r2SCAN on HSE06 geometries gives $\mathrm{P_{N}}$ in β-trisilicon tetranitride [P6$_{3}$/m, hexagonal] (charge +1, spin 1/2, on the N site with 3 Si at a mean 1.73 Å, about C3h symmetry, nucleus: N with 3 Si at 1.76 Å, 2.78 Å from the atom with the most spin, mean of 2 alike) (remark: this charge is never the stable one) a quadrupole coupling eQVzz/h of ¹⁴N of -1.65 MHz and a net spin on the atom (in its Voronoi cell) of 0.119 electrons.
PBEsol on HSE06 geometries gives $\mathrm{O_{N}}$ in h-boron nitride (at the measured lattice, charge 0, spin 1/2, about Cs symmetry, nucleus: N with 3 B at 1.43 to 1.46 Å, 3.88 Å from the atom with the most spin, mean of 2 alike) (remark: the sign means little, as η is near 1) a quadrupole coupling eQVzz/h of ¹⁴N of 0.00 MHz.
r2SCAN on HSE06 geometries predicts that a nearest-neighbor $\mathrm{Ge_{Ga}}$–$\mathrm{V_{Ga}}$ pair in GaN (gallium mononitride) (charge -1, spin 1/2, about Cs symmetry, nucleus: N with 3 Ga at 1.85 to 1.86 Å, 3.49 Å from the atom with the most spin, mean of 2 alike) has a quadrupole coupling eQVzz/h of ¹⁴N of -2.06 MHz and a net spin on the atom (in its Voronoi cell) of 0.050 electrons.
r2SCAN on HSE06 geometries gives a nearest-neighbor $\mathrm{N_{C}}$–$\mathrm{H_{i}}$ pair in cubic diamond (carbon) (charge +1, spin 1/2, about C3v symmetry, nucleus: N with 1 H at 1.07 Å and 3 C at 1.49 Å, part of the defect, 2.27 Å from the atom with the most spin) a quadrupole coupling eQVzz/h of ¹⁴N of -2.71 MHz and a net spin on the atom (in its Voronoi cell) of 0.224 electrons.
r2SCAN on HSE06 geometries predicts that a nearest-neighbor $\mathrm{N_{O}}$–$\mathrm{V_{Mg}}$ pair in MgO (magnesium monoxide) (charge -2, spin 1/2, about C4v symmetry, nucleus: N with 5 Mg at 2.09 to 2.10 Å, part of the defect and with the most spin) has a quadrupole coupling eQVzz/h of ¹⁴N of 6.69 MHz and a net spin on the atom (in its Voronoi cell) of 0.836 electrons.
r2SCAN on HSE06 geometries gives a nearest-neighbor $\mathrm{N_{O}}$–$\mathrm{N_{O}}$ pair in α-aluminum(III) oxide (charge +1, spin 1/2, about C1 symmetry, nucleus: N with 1 N at 1.42 Å and 3 Al at 1.86 to 2.01 Å, part of the defect, 1.42 Å from the atom with the most spin) (remark: the sign means little, as η is near 1) a quadrupole coupling eQVzz/h of ¹⁴N of -5.13 MHz.
HSE06 gives $\mathrm{C_{i}}$ in AlN (aluminium nitride) (charge +1, spin 1/2, about Cs symmetry, nucleus: N with 4 Al at 1.86 to 1.91 Å, 3.73 Å from the atom with the most spin, mean of 2 alike) (remark: the sign means little, as η is near 1) a quadrupole coupling eQVzz/h of ¹⁴N of 0.38 MHz and a field-gradient asymmetry η of 0.95.
r2SCAN on HSE06 geometries gives $\mathrm{Sb_{Si}}$ in Si$_{2}$N$_{2}$O (disilicon dinitride oxide) [Cmc2$_{1}$, orthorhombic] (charge 0, spin 1/2, about C1 symmetry, nucleus: N with 2 Si at 1.71 to 1.72 Å and 1 Sb at 1.99 Å, 1.99 Å from the atom with the most spin) a quadrupole coupling eQVzz/h of ¹⁴N of -2.51 MHz and a net spin on the atom (in its Voronoi cell) of 0.058 electrons.